When gaseous BMe(OtBu) (name: (tert-butoxo)(methyl)boron) is calculated with ωB97M-V//ωB97X-D3(BJ) (remark: not checked against measurements), the first vertical ionization energy is 6.82 eV, the first adiabatic ionization energy is 5.11 eV, the adiabatic electron affinity is 0.15 eV and the anion vertical detachment energy is 0.44 eV.
We ran B2GP-PLYP-D3(BJ)//ωB97X-D3(BJ) on gaseous BMeEt (name: ethyl(methyl)boron) (remark: not checked against measurements) and found that its first vertical ionization energy is 7.17 eV, its adiabatic electron affinity is 0.06 eV and its anion vertical detachment energy is 0.28 eV.